ferroelectric orthorhombic HfO2, pair made of Ti incorporated on the Hf sublattice and Si incorporated on the Hf sublattice, charge +1, spin 1/2, about C1 symmetry, nucleus: O with 1 Si at 1.86 Å and 2 Hf at 2.08 to 2.21 Å, 2.27 Å from the atom with the most spin by PBEsol on HSE06 geometries (remark: a lower, rearranged state exists; the electron may be partly the host's own) → Fermi contact hyperfine coupling a_iso of ¹⁷O -30.2 MHz, uniaxial hyperfine constant b of the oxygen-17 nucleus (A∥ = a + 2b) -41.5 MHz, ¹⁷O quadrupolar coupling constant C_Q -2.99 MHz, Voronoi spin population of the atom 0.261 electrons
corundum (Al2O3), pair made of Zn incorporated on the Al sublattice and Ge incorporated on the Al sublattice, charge +1, spin 1/2, about C1 symmetry, nucleus: O with 4 Al at 1.86 to 1.98 Å, 4.62 Å from the atom with the most spin by PBEsol on HSE06 geometries → Fermi contact hyperfine coupling a_iso of ¹⁷O -2.52 MHz, uniaxial hyperfine constant b of the oxygen-17 nucleus (A∥ = a + 2b) -6.12 MHz, ¹⁷O quadrupolar coupling constant C_Q 1.71 MHz, Voronoi spin population of the atom 0.038 electrons